Formula  Space group  Case  Theory  Remark  Result
substitutional molybdenum impurity on a host site 3.9 Å below the stepped (10-15) face of ruthenium  -  -  RPBE on rescaled rev-vdW-DF2 geometries  the same calculation in rev-vdW-DF2 missed its lab check on pure metals  Mo_Ru defect formation energy with chemical potentials from solid Mo and solid Ru -0.34 eV
diamond cubic Si  Fd-3m  Pt on Si's site, charge -1, spin 1/2, about C1 symmetry, nucleus: Si with 4 Si at 2.34 to 2.36 Å, 3.86 Å from the atom with the most spin  r2SCAN on HSE06 geometries  not the lowest state that a search found; the ground state is unsure; the isotropic part lacks core polarization  Fermi-contact hyperfine coupling a for silicon-29 -35.3 MHz; b(²⁹Si) (A∥ = a + 2b) -3.66 MHz
O_ad on CoSi(100) (mixed Co/Si termination)  -  1.3 O atoms per nm², energetically preferred site  rev-vdW-DF2  -  height h of O above the top atoms of the bare surface 1.01 angstrom; d_min(O–Si) 1.75 angstrom; d_min(O–Co) 1.98 angstrom; Bader charge on O -1.46 e
m-ZrO2 (111) slab in vacuum (P21/c, 5 cation layers)  -  adsorbate density 3 NH3/49 Å² on each face  r2SCAN+rVV10  not checked against measurements  average bond distance in metal layer 1 counting inward from the surface (mean of top and bottom) 2.146 angstrom; average bond distance in metal layer 2 counting inward from the surface (mean of top and bottom) 2.141 angstrom; average bond distance in metal layer 3 counting inward from the surface (mean of top and bottom) 2.142 angstrom
SiOCH, modeled as methylated amorphous SiO2 with 2.8 Si-CH3 and 1.4 OH per nm²  -  reaction [C5H8O2]H* + RuO4 → [C5H8O2]ORuO2(OH)* at a full inhibitor layer of pivalic acid (bound by tBuCOOH + OH* → C5H9O2* + H2O; 0.7 per nm²), cell footprint 1.45 nm²  r2SCAN+rVV10  one patch of a glass that a learned potential made; the slab may have a lower form  H–O distance of the forming or breaking bond in the activated complex 1.11 angstrom; C–O distance of the forming or breaking bond in the activated complex 2.28 angstrom; C–H distance of the forming or breaking bond in the activated complex 1.49 angstrom
tetragonal (P42/nmc) Hf0.5Zr0.5O2 with La on 12.5% of the cation sites and W on 6.25% of the cation sites  -  stress-free, one quasi-random Hf13Zr13La4W2O64 cell  DFT (PBEsol)  the same calculation in r2SCAN+rVV10 missed its lab check; the tetragonal cell is distorted, and is tetragonal only on average  mean strain-clamped static permittivity, electronic plus ionic 36.0; lowest principal clamped static permittivity ε^S 23.7; middle principal static relative permittivity at fixed strain 35.8; largest principal low-frequency dielectric constant, clamped (fixed strain) 48.5
dissociation of adsorbed AlCl into adsorbed Al and adsorbed Cl on Al/Ir-terminated IrAl(110)  -  -  RPBE//rev-vdW-DF2  -  Ea from the adsorbed reactant 1.47 eV; apparent activation barrier, referenced to the gas-phase reactant -1.51 eV
polar orthorhombic (Pca21) ZrO2 with Gd on 12.5% of the cation sites, Ge on 6.25% of the cation sites and compensating vacancies on 3.12% of the O sites  -  stress-free, one quasi-random Zr26Gd4Ge2O62 cell  HSE06 hybrid DFT  not checked against measurements; the polar phase is strongly distorted  bulk modulus (Voigt–Reuss–Hill average) 174 GPa; shear modulus G (VRH) 80 GPa
the aqueous conversion of [Ti(C2H7O7P2)(OH)(H2O)3]²⁺ (octahedral, singlet, ligand bound by 2 phosphoryl O, protonated at alcohol O and phosphoryl O ×3) to [Ti(C2H8O7P2)(OH)2(H2O)3]²⁺ (octahedral, singlet, ligand bound by 1 phosphoryl O, protonated at alcohol O and phosphoryl O ×4)  -  balanced by liquid water; ligand, in any protonation state: 1-hydroxyethane-1,1-diphosphonate  PBE0-D3(BJ)/SMD//B3LYP-D4 with no outer waters  not checked against measurements  ΔG⦵ at 25 °C 22.0 kJ/mol
the aqueous conversion of [Ce(C2O4)2(H2O)4]⁻ (dodecahedral, doublet, ligand bound by 4 carboxyl O) to [Ce(C2O4)2(H2O)2]⁻ (trigonal prismatic, doublet, ligand bound by 4 carboxyl O)  -  balanced by liquid water; ligand, in any protonation state: oxalate  LC-ωPBE-D3(BJ)/SMD//B3LYP-D4 with no outer waters  not checked against measurements  ΔG⦵ at 25 °C -1.2 kJ/mol
H⁺ bound to O at the 180° (010) domain wall in orthorhombic Pca2_1 ZrO2  -  tetragonal motif maintained across the boundary, polar layers not offset, defect with charge +1 at (0.25, 0.75, 0.25) in the paraelectric parent cell, O site in 3-fold coordination, 54 Å² of boundary per defect  PBEsol on r2SCAN+rVV10 geometries  not checked against measurements; the proton changes its anion as the wall passes; uncorrected for its images' field, which can attract the wall  unsigned energy difference of the defect between the two domains 0.008 eV
BC adsorbed on Al/Rh-terminated RhAl(110)  -  -  RPBE//rev-vdW-DF2  the same calculation in rev-vdW-DF2 missed its lab check  formation energy relative to BH3(g), CH4(g) and H2(g) 2.13 eV